PBEsol predicts that Al2Ga3InN6 (R3, no. 146) has a hole mass (harmonic mean over directions) of 0.532 m_e, a shear modulus (Hill average) of 99.08 GPa, a Young's modulus (Hill average) of 251.6 GPa, an elastic constant C11 of 329.2 GPa and an elastic constant C12 of 125.9 GPa.